Computed values

Cu2AlInSe4 [I-4, no. 82]
functional: r²SCAN
transverse sound velocity vt of the polycrystalline aggregate: 2.252 km s⁻¹
θD from elastic constants: 263.9 K

AlGaN2 [Pmc2_1, no. 26]
functional: GGA-PBEsol
transverse sound velocity vt of the polycrystalline aggregate: 4.883 km s⁻¹
θD from elastic constants: 728.3 K

CsNa4H5 [C2/m, no. 12]
functional: GGA-PBEsol
transverse sound velocity vt of the polycrystalline aggregate: 2.392 km s⁻¹
θD from elastic constants: 299.6 K

La2YTl3S3TeSe2 [P1, no. 1]
functional: MACE-MPA-0 (machine-learned potential)
transverse sound velocity vt of the polycrystalline aggregate: 1.607 km s⁻¹
θD from elastic constants: 169.2 K

Be4CdSSe4 [Imm2]
functional: r²SCAN
transverse sound velocity vt of the polycrystalline aggregate: 3.151 km s⁻¹
θD from elastic constants: 393.4 K

Ag4TiGeS6 [P1]
functional: GGA-PBEsol
transverse sound velocity vt of the polycrystalline aggregate: 1.615 km s⁻¹
θD from elastic constants: 195.8 K

Ba2Cu2HfSe4S [Cm, no. 8]
functional: MACE-MPA-0 (machine-learned potential)
transverse sound velocity vt of the polycrystalline aggregate: 1.899 km s⁻¹
θD from elastic constants: 214.8 K

Na3LuBrCl5 [P1, no. 1]
functional: GGA-PBEsol
transverse sound velocity vt of the polycrystalline aggregate: 1.742 km s⁻¹
θD from elastic constants: 194.5 K

Na4Se3S [P3m1]
functional: GGA-PBEsol
transverse sound velocity vt of the polycrystalline aggregate: 1.986 km s⁻¹
θD from elastic constants: 228.7 K

Li2SiSe2S [Cc, no. 9]
functional: GGA-PBEsol
transverse sound velocity vt of the polycrystalline aggregate: 2.138 km s⁻¹
θD from elastic constants: 257.1 K

Na2Fe2OTe2 [I4/mmm, no. 139]
functional: GGA-PBEsol
transverse sound velocity vt of the polycrystalline aggregate: 1.883 km s⁻¹
θD from elastic constants: 233.8 K

InB4P4Sb [I-4, no. 82]
functional: GGA-PBEsol
transverse sound velocity vt of the polycrystalline aggregate: 4.626 km s⁻¹
θD from elastic constants: 619.0 K

CoPtCu [P4/nmm]
functional: GGA-PBEsol
transverse sound velocity vt of the polycrystalline aggregate: 2.570 km s⁻¹
θD from elastic constants: 370.1 K

Na2H2ClF3 [Pm]
functional: GGA-PBEsol
transverse sound velocity vt of the polycrystalline aggregate: 1.904 km s⁻¹
θD from elastic constants: 259.4 K

In3BAs3Sb [Pmm2, no. 25]
functional: GGA-PBEsol
transverse sound velocity vt of the polycrystalline aggregate: 2.031 km s⁻¹
θD from elastic constants: 231.2 K

Sc4InAlN6 [C2/m, no. 12]
functional: GGA-PBEsol
transverse sound velocity vt of the polycrystalline aggregate: 5.268 km s⁻¹
θD from elastic constants: 782.1 K

BeZnCd2S2Se2 [Pm, no. 6]
functional: PET-OMAD-S (machine-learned potential)
transverse sound velocity vt of the polycrystalline aggregate: 2.248 km s⁻¹
θD from elastic constants: 268.2 K

Ta3W5N8 [C2/m, no. 12]
functional: GGA-PBEsol
transverse sound velocity vt of the polycrystalline aggregate: 3.538 km s⁻¹
θD from elastic constants: 541.9 K

Be2Zn3CdSeS3Te2 [P1, no. 1]
functional: PET-MAD-S 1.6+D3(BJ) (machine-learned potential)
transverse sound velocity vt of the polycrystalline aggregate: 2.585 km s⁻¹
θD from elastic constants: 309.3 K

Zr5Al [Cmmm, no. 65]
functional: HSE06
transverse sound velocity vt of the polycrystalline aggregate: 2.656 km s⁻¹
θD from elastic constants: 316.5 K

RbCsK3F5 [Cm]
functional: HSE06
transverse sound velocity vt of the polycrystalline aggregate: 2.097 km s⁻¹
θD from elastic constants: 248.8 K

Cd2AuAg6Zn3 [C2/m]
functional: PET-OMat-S (machine-learned potential)
transverse sound velocity vt of the polycrystalline aggregate: 1.283 km s⁻¹
θD from elastic constants: 166.1 K

Ga2Al2As3P [Cmm2, no. 35]
functional: GGA-PBEsol
transverse sound velocity vt of the polycrystalline aggregate: 3.193 km s⁻¹
θD from elastic constants: 376.2 K

Na2Li2Zn2SeS3 [Cm]
functional: GGA-PBEsol
transverse sound velocity vt of the polycrystalline aggregate: 2.689 km s⁻¹
θD from elastic constants: 336.2 K

Ag4Sn2S2Te3Se [P1]
functional: PET-OMat-S (machine-learned potential)
transverse sound velocity vt of the polycrystalline aggregate: 1.456 km s⁻¹
θD from elastic constants: 157.1 K

Mg2La4TlGaN2 [I4/mmm, no. 139]
functional: HISS
transverse sound velocity vt of the polycrystalline aggregate: 2.834 km s⁻¹
θD from elastic constants: 327.2 K

In2Ga3P5 [R3m, no. 160]
functional: GGA-PBEsol
transverse sound velocity vt of the polycrystalline aggregate: 3.062 km s⁻¹
θD from elastic constants: 360.9 K

Ba2SnS4 [P2_1/m, no. 11]
functional: GGA-PBEsol
transverse sound velocity vt of the polycrystalline aggregate: 1.658 km s⁻¹
θD from elastic constants: 181.0 K

InGa5P6 [P31m, no. 157]
functional: GGA-PBEsol
transverse sound velocity vt of the polycrystalline aggregate: 3.334 km s⁻¹
θD from elastic constants: 400.3 K

Cd3HgZn2Se6 [Cm, no. 8]
functional: GGA-PBEsol
transverse sound velocity vt of the polycrystalline aggregate: 1.723 km s⁻¹
θD from elastic constants: 194.1 K

Lu2NSeF [C2/m, no. 12]
functional: GGA-PBEsol
transverse sound velocity vt of the polycrystalline aggregate: 2.172 km s⁻¹
θD from elastic constants: 280.1 K

Mg4TiSiO8 [F-43m]
functional: rigid-ion Morse (force field)
transverse sound velocity vt of the polycrystalline aggregate: 4.833 km s⁻¹
θD from elastic constants: 738.0 K